Simulation summary

hydroxylated alpha-Al$_2$O$_3$ (0001) surface with 15.3 bridging OH groups per square nanometre, reaction O-AlMe(OiPr)* → O-AlHMe* + Me2C=O (β-hydride elimination; following O-H* + AlMe2(OiPr) → O-AlMe(OiPr)* + CH4; the grafted Al is bonded to one O and one OH of the surface), 1.37 nm² cell by r²SCAN+rVV10 -> Bader partial charge of the reacting aluminum atom at the transition state 2.50 e, Bader partial charge of the reacting carbon atom at the transition state 0.97 e, Bader partial charge of the reacting oxygen atom at the transition state -1.31 e, Bader partial charge of the reacting hydrogen atom at the transition state -0.67 e